{"compound": "wurtzite ZnO", "space_group": "P63mc", "system": "Mo on Zn's site, charge +2, 2 unpaired electrons, no free-carrier scattering, 1e20 defects/cm³, averaged over directions", "method": "r2SCAN + T-matrix and Boltzmann transport", "remark": "this method missed its lab check on dopants that give free carriers; the defect's scattering is probably a little low; leaves out scattering by the defect's spin or reorientation; rough, as an atom is too loosely held to be harmonic; its structure depends on the supercell's size", "lattice thermal conductivity at 200 K [W/(m K)]": 36.4, "lattice thermal conductivity at 400 K [W/(m K)]": 20.8, "lattice thermal conductivity at 600 K [W/(m K)]": 14.3}
{"compound": "indium gallium zinc oxide (ZnInGaO4)", "space_group": "R3m", "system": "Be substituting for Ga (BeGa), ordered structure, charge state +1, phonon-carrier scattering neglected, defect concentration 1×10²⁰ cm⁻³, directionally averaged", "method": "HSE06 (partly with r2SCAN force constants) + T-matrix and Boltzmann transport", "remark": "the same calculation in r2SCAN missed its lab check on dopants that give free carriers; the defect's scattering is probably a little low; the real, disordered material conducts heat much less well", "lattice thermal conductivity at 200 K [W/(m K)]": 28.9, "lattice thermal conductivity at 400 K [W/(m K)]": 13.7, "lattice thermal conductivity at 600 K [W/(m K)]": 9.11}
{"compound": "4H-SiC", "space_group": "P63mc", "system": "Cl on C's site, 4H polytype, hexagonal (h) C site, neutral, 1 unpaired electron, 1e20 defects/cm³, averaged over directions", "method": "PBEsol (partly with r2SCAN force constants) + T-matrix and Boltzmann transport", "remark": "the same calculation in r2SCAN missed its lab check; leaves out scattering by the defect's spin or reorientation; from a small supercell, whose images affect the defect strongly", "lattice thermal conductivity at 200 K [W/(m K)]": 336, "lattice thermal conductivity at 400 K [W/(m K)]": 135, "lattice thermal conductivity at 600 K [W/(m K)]": 91.2}
{"compound": "alpha-alumina", "system": "vanadium substituting for Al, charge q = 0, 2S = 2, n_def = 1×10²⁰ cm⁻³, direction-averaged", "method": "PBEsol (partly with r2SCAN force constants) + T-matrix and Boltzmann transport", "remark": "the same calculation in r2SCAN missed its lab check; leaves out scattering by the defect's spin or reorientation; sensitive to a small gap between the defect's levels", "lattice thermal conductivity at 200 K [W/(m K)]": 59.4, "lattice thermal conductivity at 400 K [W/(m K)]": 23.4, "lattice thermal conductivity at 600 K [W/(m K)]": 15.2}
{"compound": "aluminum nitride (AlN)", "system": "Au substituting for Al (AuAl), charge q = 0, 2S = 2, n_def = 1×10²⁰ cm⁻³, direction-averaged", "method": "r2SCAN + T-matrix and Boltzmann transport", "remark": "this method missed its lab check; leaves out scattering by the defect's spin or reorientation; rough, as its electronic state depends on the k-points", "lattice thermal conductivity at 200 K [W/(m K)]": 108, "lattice thermal conductivity at 400 K [W/(m K)]": 81.0, "lattice thermal conductivity at 600 K [W/(m K)]": 62.8}
{"compound": "gallium nitride (GaN)", "system": "Si in an interstitial position (Si_i), q = +2, defect density 1×10²⁰ cm⁻³, without phonon-carrier scattering, orientational average", "method": "r2SCAN + T-matrix and Boltzmann transport", "remark": "this method missed its lab check on dopants that give free carriers; the defect's scattering is probably a little low; its structure depends on the supercell's size", "lattice thermal conductivity at 200 K [W/(m K)]": 154, "lattice thermal conductivity at 400 K [W/(m K)]": 79.2, "lattice thermal conductivity at 600 K [W/(m K)]": 56.9}
{"compound": "zinc telluride (ZnTe)", "system": "Al substituting for Zn (AlZn), defects of charge +1 at 1 × 10²⁰ cm⁻³, no scattering by free electrons or holes", "method": "HSE06 (partly with r2SCAN force constants) + T-matrix and Boltzmann transport", "remark": "the same calculation in r2SCAN missed its lab check on dopants that give free carriers; the defect's scattering is probably a little low", "lattice thermal conductivity at 200 K [W/(m K)]": 24.8, "lattice thermal conductivity at 400 K [W/(m K)]": 11.6, "lattice thermal conductivity at 600 K [W/(m K)]": 7.08}